monoclinic ZrO₂ (P21/c) alloyed with Te at 6.25% of the metal sites, fully relaxed Zr₃₀Te₂O₆₄ supercell, one special quasi-random structure by LDA → mean static relative permittivity at constant strain 20.7, smallest principal component of the clamped static dielectric tensor 17.4, middle eigenvalue of the static dielectric tensor at fixed strain 22.0, largest eigenvalue of the static dielectric tensor at fixed strain 22.8
vacancy-compensated Ba-doped Pca2₁ ZrO₂, Ba on 6.25% of cation sites and vacancies on 3.12% of O sites, film orientation (001), -2% biaxial strain, Zr₃₀Ba₂O₆₂ simulation cell, one quasi-random structure by r2SCAN+rVV10 (remark: not checked against measurements) → mean static relative permittivity at constant strain 24.1, ε_⊥ (static, normal to the film plane, fixed strain) 28.4, ⟨ε_∞⟩ 5.01, κ along the long axis a (static, fixed strain) 20.7, ε_22(0), electronic plus ionic, at fixed strain 23.1, ε_33^S (static, polar axis c) 28.4
polar orthorhombic (Pca21) ZrO2 with Mg on 3.12% of the cation sites and compensating vacancies on 1.56% of the O sites, (111) film at -3% biaxial strain, one quasi-random Zr31MgO63 cell by r2SCAN (remark: not checked against measurements) → mean static relative permittivity at constant strain 25.1, ε_⊥ (static, normal to the film plane, fixed strain) 27.2, ⟨ε_∞⟩ 4.96, κ along the long axis a (static, fixed strain) 20.3, ε_22(0), electronic plus ionic, at fixed strain 24.8, ε_33^S (static, polar axis c) 30.1
HfO₂, polar orthorhombic phase (Pca21), (001)-oriented film, +3% biaxial strain by r2SCAN (remark: not checked against measurements) → mean static relative permittivity at constant strain 26.5, ε_⊥ (static, normal to the film plane, fixed strain) 26.8, ⟨ε_∞⟩ 4.68, κ along the long axis a (static, fixed strain) 20.4, ε_22(0), electronic plus ionic, at fixed strain 32.2, ε_33^S (static, polar axis c) 26.8